Simulation summary

Q: What does r2SCAN+rVV10 give for a ferroelectric Pca2_1 Hf0.5Zr0.5O2(001) film sandwiched between Ti-terminated TiN(111) electrodes under short-circuit conditions (8 cation planes thick, ordered alloy, at +2% biaxial strain, rock-salt TiN strained to fit the film, abrupt single-domain model, polarization counted from cubic fluorite, at the interface that the polarization points toward) (remark: not checked against measurements; the film reconstructed here)?
A: The N_contacts/A for O(film)–Ti(electrode) is 21.8 per nm², the minimum distance between O in the film and Ti in the electrode is 2.04 Å, the average O(film)–Ti(electrode) contact distance is 2.17 Å, the N_contacts/A for Zr(film)–Ti(electrode) is 12.1 per nm², the minimum distance between Zr in the film and Ti in the electrode is 2.82 Å and the average Zr(film)–Ti(electrode) contact distance is 3.20 Å.